Calculations on a tungsten atom occupying a molybdenum lattice site (W_Mo) (site 1 of 4) in Mo4S5Se3 (P3m1, no. 156) (1 in 12) with HSE06@PBE yield a calculated max. energy gap near E_F of 1.010 eV and a calculated gap between the highest occupied and lowest unoccupied levels of 1.010 eV.